First-principles data

Task: estimate the r2SCAN result for BaCa₅ (P6̄2m).
Answer: nearest neighbours (Ca–Ca) 3.97 Å and nearest neighbours (Ba–Ca) 4.05 Å